wurtzite AlN in P63mc, ruthenium-for-aluminum substitution (Ru_Al), 0 charge state, S = 1/2, symmetry close to C1; r2SCAN on HSE06 geometries; total spin population on the Al atoms: 0.07 electrons; total spin population on the N atoms: 0.26 electrons; total spin population on the Ru atoms: 0.67 electrons
alpha-Al2O3, osmium-for-aluminum substitution (Os_Al), q = +1, S = 1, approximate C1 symmetry; DD-PBE0 on HSE06 geometries (remark: not fully relaxed); total spin population on the Al atoms: 0.03 electrons; total spin population on the O atoms: 0.45 electrons; total spin population on the Os atoms: 1.52 electrons
ordered Hf0.5Zr0.5O2 in Pc, yttrium-aluminum pair (Y_Zr–Al_Hf), polar orthorhombic phase, alternating Hf/Zr (001) layers, charge state -1, S = 1/2, approximately C1 symmetry; PBEsol on HSE06 geometries (remark: this charge is never the stable one); total spin population on the Al atoms: -0.01 electrons; total spin population on the Hf atoms: -0.01 electrons; total spin population on the O atoms: 1.02 electrons; total spin population on the Y atoms: 0.00 electrons; total spin population on the Zr atoms: -0.01 electrons
cubic MgO in Fm-3m, boron-aluminum pair (B_Mg–Al_Mg), spin-1/2 center with charge +1, near-Cs symmetry; r2SCAN on HSE06 geometries; total spin population on the Al atoms: 0.00 electrons; total spin population on the B atoms: 0.66 electrons; total spin population on the Mg atoms: 0.06 electrons; total spin population on the O atoms: 0.28 electrons
orthorhombic Si2N2O in Cmc21, boron-aluminum pair (B_Si–Al_Si), -1 charge state, S = 1/2, symmetry close to C1; HSE; total spin population on the Al atoms: 0.00 electrons; total spin population on the B atoms: -0.01 electrons; total spin population on the N atoms: 0.93 electrons; total spin population on the O atoms: 0.07 electrons; total spin population on the Si atoms: 0.01 electrons
baddeleyite (ZrO2), nitrogen-aluminum pair (N_O–Al_Zr), S = 1/2 center of charge +3 and roughly C1 symmetry, on the O site coordinated by 3 Zr at 2.09 Å on average; HSE; total spin population on the Al atoms: 0.01 electrons; total spin population on the N atoms: 0.56 electrons; total spin population on the O atoms: 0.39 electrons; total spin population on the Zr atoms: 0.04 electrons
low quartz (SiO2), sodium-aluminum pair (Na_i–Al_Si), -1 charge state, S = 1/2, symmetry close to C1; DD-PBE0 on HSE06 geometries (remark: this charge is never the stable one); total spin population on the Al atoms: 0.00 electrons; total spin population on the Na atoms: 0.00 electrons; total spin population on the O atoms: 0.41 electrons; total spin population on the Si atoms: 0.58 electrons
rutile SnO2 in P42/mnm, aluminum-aluminum pair (Al_Sn–Al_Sn), spin-1/2 center with charge -1, near-Cs symmetry; DD-PBE0 on HSE06 geometries; total spin population on the Al atoms: -0.01 electrons; total spin population on the O atoms: 1.02 electrons; total spin population on the Sn atoms: -0.01 electrons
HfSiO4 in I41/amd, Al on Si's site next to P on Si's site, charge -1, spin 1/2, about C1 symmetry; HSE (remark: this charge is never the stable one); total spin population on the Al atoms: 0.00 electrons; total spin population on the Hf atoms: 0.04 electrons; total spin population on the O atoms: 0.47 electrons; total spin population on the P atoms: 0.48 electrons; total spin population on the Si atoms: 0.01 electrons
HfO2 in Pca21, Al on Hf's site next to F on O's site, charge +1, spin 1/2, on the O site with 3 Hf at a mean 2.10 Å, about C1 symmetry; PBEsol on HSE06 geometries (remark: a lower, rearranged state exists; the electron may be partly the host's own); total spin population on the Al atoms: -0.01 electrons; total spin population on the F atoms: 0.00 electrons; total spin population on the Hf atoms: -0.01 electrons; total spin population on the O atoms: 1.02 electrons
hexagonal La2O3, yttrium-aluminum pair (Y_La–Al_La), +1 charge state, S = 1/2, symmetry close to C1; DD-PBE0 on HSE06 geometries (remark: a lower, rearranged state exists); total spin population on the Al atoms: 0.00 electrons; total spin population on the La atoms: -0.01 electrons; total spin population on the O atoms: 1.02 electrons; total spin population on the Y atoms: -0.01 electrons
wurtzite GaN in P63mc, boron-aluminum pair (B_Ga–Al_Ga), spin-1/2 center with charge +1, near-Cs symmetry; DD-PBE0 on HSE06 geometries; total spin population on the Al atoms: 0.00 electrons; total spin population on the B atoms: 0.00 electrons; total spin population on the Ga atoms: -0.01 electrons; total spin population on the N atoms: 1.00 electrons
4H-SiC in P63mc, Al on Si's site next to Be on Si's site, 4H polytype, charge 0, spin 1/2, on the hexagonal site of Si and the quasi-cubic site of Si, about Cs symmetry; PBEsol on HSE06 geometries (remark: the ground state is unsure; a mean over unlike nuclei or directions; may be spin-contaminated); total spin population on the Al atoms: 0.00 electrons; total spin population on the Be atoms: 0.05 electrons; total spin population on the C atoms: 0.87 electrons; total spin population on the Si atoms: 0.08 electrons